Task: estimate the ωB97M-V//ωB97X-D3(BJ) result for the gas-phase ion-pair formation e⁻ + SiH2F(NsBu2) → SiH2(NsBu2)⁺ + F⁻ + e⁻ (remark: not checked against measurements).
Answer: minimum energy thermochemically required for the reaction at 0 K 9.22 eV

Task: estimate the r2SCAN-D4//ωB97X-D3(BJ) result for the gas-phase dissociative electron attachment e⁻ + Ta(OMe)2 → Ta(OMe) + OCH3⁻ (remark: not checked against measurements; a ground state's spin is unsure).
Answer: minimum energy thermochemically required for the reaction at 0 K 4.15 eV

Task: estimate the r2SCAN-D4//ωB97X-D3(BJ) result for the gas-phase dissociative electron attachment e⁻ + HNO3 → HONO + O⁻ (parent molecule: nitric acid) (remark: not checked against measurements).
Answer: minimum energy thermochemically required for the reaction at 0 K 2.01 eV

Task: estimate the B2GP-PLYP-D3(BJ)//ωB97X-D3(BJ) result for the gas-phase ion-pair formation e⁻ + Mg(iPr-amd)2 → Mg(iPr-amd)⁺ + iPr-amd⁻ + e⁻ (iPr-amd: N,N'-diisopropylacetamidinato) (remark: not checked against measurements).
Answer: minimum energy thermochemically required for the reaction at 0 K 8.40 eV

Q: What does ωB97M-V//ωB97X-D3(BJ) give for the polar dissociation of an isolated OsO2Cl molecule to OsOCl⁺ and O⁻ by electron impact (remark: not checked against measurements; a ground state's spin is unsure)?
A: The minimum energy thermochemically required for the reaction at 0 K is 13.68 eV.

Task: estimate the ωB97M-V//ωB97X-D3(BJ) result for the gas-phase dissociative ionization e⁻ + SiMe2(NH2)2 → SiMe(NH2)2 + CH3⁺ + 2 e⁻ (remark: not checked against measurements).
Answer: minimum energy thermochemically required for the reaction at 0 K 13.77 eV

Q: What does PBE0-D3(BJ)//ωB97X-D3(BJ) give for the gas-phase dissociative ionization e⁻ + Mo(CO)4(PF3) → Mo(CO)4 + PF3⁺ + 2 e⁻ (remark: not checked against measurements)?
A: The minimum energy thermochemically required for the reaction at 0 K is 12.74 eV.

Task: estimate the ωB97M-V//ωB97X-D3(BJ) result for the gas-phase dissociative electron attachment e⁻ + W(CO)5(CNMe) → W(CO)4(CNMe)⁻ + CO (CNMe: methyl isocyanide) (remark: not checked against measurements).
Answer: minimum energy thermochemically required for the reaction at 0 K 0.29 eV

Task: estimate the ωB97M-V//ωB97X-D3(BJ) result for the gas-phase dissociative ionization e⁻ + Si(CH2Ph)(OMe)3 → Si(OMe)3 + CH2Ph⁺ + 2 e⁻ (remark: not checked against measurements).
Answer: minimum energy thermochemically required for the reaction at 0 K 10.91 eV

Q: What does CCSD(T)//ωB97X-D3(BJ) give for the gas-phase dissociative electron attachment e⁻ + GaCpMe → GaCp + CH3⁻ (remark: not checked against measurements)?
A: The minimum energy thermochemically required for the reaction at 0 K is 0.19 eV.

Task: estimate the PBE0-D3(BJ)//ωB97X-D3(BJ) result for the gas-phase dissociative electron attachment e⁻ + PtF6 → PtF5 + F⁻ (remark: not checked against measurements).
Answer: minimum energy thermochemically required for the reaction at 0 K -1.04 eV

Q: What does PBE0-D3(BJ)//ωB97X-D3(BJ) give for the gas-phase dissociative ionization e⁻ + ZrCl2(OiPr) → ZrCl2 + OiPr⁺ (rearranged) + 2 e⁻ (remark: not checked against measurements)?
A: The minimum energy thermochemically required for the reaction at 0 K is 10.84 eV.